According to DD-r2SCANH, K6OPo2 (space group P-3m1) has a calculated band gap of 2.93 eV. According to r2SCAN+D3(BJ), ZrSnS4 (space group P3m1) (2 + 2 superlattice) has a calculated band gap of 1.33 eV. According to HSE06, NaHfS2 (space group R-3m) has a calculated band gap of 0.00 eV. At the HSE06 level, SiGe (space group P2_1) (-3% uniaxial strain along [100], other dimensions held) shows a calculated band gap of 1.26 eV. Measurements on Si0.5Ge0.5 (alloy, amorphous) find an optical gap of 1.45 eV (film, hydrogenated a-Si,Ge:H, about 50 at.% Ge, glow discharge, Tauc plot).